Within a fit to the RPA's screening (on r2SCAN's bands), Ba2 O6 Sn1 Zr1 in No. 225 is found to have an inverse range of the screening of 1.45 Å⁻¹.